DFT results

Crystal & Case & Method & Remark & Result \\
\hline
gas-phase reaction InMe3(SMe2) → InMe3 + Me2S & - & a collision-limit estimate on CCSD(T)//PBE0-D3(BJ) & not checked against measurements & log₁₀ of the upper-bound high-pressure-limit rate coefficient in s⁻¹ at 200 °C 11.5; log₁₀ of the upper-bound high-pressure-limit rate coefficient in s⁻¹ at 300 °C 12.6 \\
the reaction Al(dmap)Cl2* → AlCl2* + dmap* on Al-terminated θ-CuAl2(001) & dmap: 1-dimethylamino-2-propoxide & harmonic transition-state theory on rev-vdW-DF2 & this method missed its lab check on barriers & log10(k$_{f}$/s⁻¹) at 200 °C -3.9; log10(k$_{f}$/s⁻¹) at 300 °C -0.8; log10(k$_{f}$/s⁻¹) at 400 °C 1.4; log10 of the reverse rate coefficient in s⁻¹ per surface site at 300 °C, for unit coverages of the reacting species 1.3; log10 of the reactive sticking coefficient at 300 °C -3.1 \\
the gas-phase dissociative electron attachment e⁻ + NHBr2 → NHBr⁻ (as loosely held pieces) + Br & - & PBE0-D3(BJ)//ωB97X-D3(BJ) & not checked against measurements & 0 K thermochemical threshold energy 0.08 eV \\
neutral Na atom interacting with a neutral Te atom in vacuum & lowest electronic state found, relative to the separate atoms & scalar-relativistic LDA & not checked against measurements & interaction energy at a separation of 2.2 Å -1.294 eV; interaction energy at a separation of 2.4 Å -2.141 eV \\
H-atom loss from the weakly bound gas-phase complex CH$_{2}$FCl⁻ to give CHFCl⁻ & - & ωB97M-V//ωB97X-D3(BJ) & not checked against measurements & D(0 K) 3.32 eV \\
TiN(111) having a complete layer of O at the next N positions with H on one O in three, as against amorphous HfO$_{2}$ with 6.7 OH/nm² & initial uptake of tetrakis(dimethylamido)hafnium after the inhibitor trimethoxy(propyl)silane (100 Pa; a full layer wherever it stays), precursor at 10 Pa & transition-state theory on optB88-vdW//r2SCAN+rVV10 (no better than guessing on published processes) & r2SCAN+rVV10 missed its lab check on sticking probabilities; first steps on ideal surfaces, not a film's selectivity; one patch of a glass that a learned potential made; the limits are for a further step that takes 1 s or no time; this approach missed its lab check on selectivity; uptake on oxidised TiN may be too high & lower bound on log₁₀(r_TiN,ox/r_HfO$_{2}$) for oxidized TiN at 150 °C -13.6; upper limit of the base-10 logarithm of the uptake rate on oxidised TiN relative to HfO$_{2}$ at 150 °C -3.3 \\
amorphous SiO$_{2}$ with 4.1 OH/nm² & reaction O-H* + Ge2H6 → O-GeH2(GeH3)* + H2, 1.45 nm² cell, gas at 10 Pa & transition-state theory on optB88-vdW//r2SCAN+rVV10 & r2SCAN+rVV10 missed its lab check on sticking probabilities; one patch of a glass that a learned potential made; the slab has a lower form & log10 of the net rate per site in s⁻¹ at 150 °C, ignoring competing reactions -11.5; log10 of the net rate per site in s⁻¹ at 250 °C, ignoring competing reactions -9.3; log10 of the net rate per site in s⁻¹ at 350 °C, ignoring competing reactions -7.8; log10 of the net rate per site in s⁻¹ at 450 °C, ignoring competing reactions -6.7 \\
non-crystalline InGaZnO$_{4}$ formed by cooling at 270 kelvin per picosecond & O atom (bonded to 2 In and 1 Zn; 3.75 Å from the defect) at interstitial H (charge +1; as a hydroxyl; nearest metals Ga at 2.3 Å, Zn at 2.5 Å, Zn at 2.6 Å, Ga at 2.6 Å and Zn at 2.8 Å) & HSE06 on r2SCAN geometries & such values missed their lab check; a learned potential made the glass; includes a lasting rearrangement of the glass & C_Q (e²qQ/h) of ¹⁷O 6.12 MHz \\